Q: What does DFT-HSE06 give for GeS₂ (#122)?
A: The electronic part of the relative permittivity (εel) is 5.07, the real part of the refractive index is 2.25, the birefringence δ is 0.037, the reflectance in the transparent region below the gap is 0.148 and the clamped-ion polarisability is 9.99 Å³ per formula unit.
In experiments on GeS2 (amorphous), the refractive index is 2.2 (at 589 nm).

Task: estimate the DFT-HSE06 result for NaLiB₂N₂H₁₀ (#2).
Answer: electronic part of the relative permittivity (εel) 2.33, real part of the refractive index 1.53, birefringence δ 0.026, reflectance in the transparent region below the gap 0.043 and clamped-ion polarisability 10.2 Å³ per formula unit

Task: estimate the DFT-HSE06 result for LiNbO3-type FeScO₃.
Answer: electronic part of the relative permittivity (εel) 4.93, real part of the refractive index 2.22, birefringence δ 0.066, reflectance in the transparent region below the gap 0.144 and clamped-ion polarisability 7.37 Å³ per formula unit

Q: What does DFT-HSE06 give for LuYO₃ (#62)?
A: The electronic part of the relative permittivity (εel) is 3.90, the real part of the refractive index is 1.98, the birefringence δ is 0.049, the reflectance in the transparent region below the gap is 0.107 and the clamped-ion polarisability is 7.90 Å³ per formula unit.

Q: What does DFT-r2SCAN give for margarosanite (Ca₂PbSi₃O₉)?
A: The electronic part of the relative permittivity (εel) is 3.14, the ionic permittivity is 8.55, the real part of the refractive index is 1.77, the birefringence δ is 0.068, the reflectance in the transparent region below the gap is 0.077 and the clamped-ion polarisability is 19.5 Å³ per formula unit.

Task: estimate the DFT-HSE06 result for MgAl₂TeO₆ (#15).
Answer: electronic part of the relative permittivity (εel) 3.54, real part of the refractive index 1.88, birefringence δ 0.083, reflectance in the transparent region below the gap 0.094 and clamped-ion polarisability 12.6 Å³ per formula unit

Q: What does DFT-HSE06 give for SrCaCuO₃ (#44)?
A: The electronic part of the relative permittivity (εel) is 4.19, the real part of the refractive index is 2.05, the birefringence δ is 0.326, the reflectance in the transparent region below the gap is 0.118 and the clamped-ion polarisability is 9.95 Å³ per formula unit.

Task: estimate the DFT-r2SCAN result for Ga₂Se₂S (#9).
Answer: electronic part of the relative permittivity (εel) 6.44, ionic permittivity 3.81, real part of the refractive index 2.54, birefringence δ 0.086, reflectance in the transparent region below the gap 0.189 and clamped-ion polarisability 18.5 Å³ per formula unit